compound	space group	case	method	remark	activation energy for interstitial diffusion at equilibrium under Nb-rich conditions, referenced to the most stable site [eV]	activation energy for interstitial diffusion at equilibrium under Si-rich conditions, referenced to the most stable site [eV]
niobium disilicide (NbSi2)	P6222, hexagonal	dissolved Os, element-rich limits at μ_i = μ_i(pure element) or where a vacancy formation energy reaches zero, other compounds neglected	optB86b-vdW on r²SCAN geometries	not checked against measurements	3.53	5.13